With DD-PBE0 on HSE06 geometries, we obtain for the (N_{O} + Mg_{Hf}) complex in polar orthorhombic hafnium oxide (space group #29) (charge +2, spin 1/2, on the O site with 3 Hf at a mean 2.10 Å, about C1 symmetry, nucleus: Hf with 7 O at 2.08 to 2.28 Å, 3.02 Å from the atom with the most spin) (remark: the electron may be partly the host's own; the isotropic part lacks core polarization) an A_iso(¹⁷⁷Hf) of 32.8 MHz and a ¹⁷⁷Hf dipolar HFC A_dip (A∥ = A_iso + 2A_dip) of 3.19 MHz.